Calculated properties

## LaFeSi in P4/nmm
r²SCAN results
Vzz(La): 3.41 ×10²¹ V/m²
EFG asymmetry (La): 0.12
La quadrupolar coupling magnitude: 17.0 MHz
La NQR frequency ν_NQR (highest line): 3.64 MHz
Vzz(Fe): 0.76 ×10²¹ V/m²
EFG asymmetry (Fe): 0.98

## TlCdZrF₇ in Cmcm
HSE06 results
calculated min. direct gap: 6.40 eV
calculated SOC-corrected band gap: 6.19 eV
calculated lowest direct bandgap including spin-orbit interaction: 6.19 eV